First-principles data

PbSnSTe (010) (Cm), 6.4 Å slab / HSE06 hybrid DFT / surface formation energy: 0.33 J m⁻²
In2GaAl2As5 (010) (Imm2), 4.1 Å slab / HSE06 hybrid DFT / surface formation energy: 0.53 J m⁻²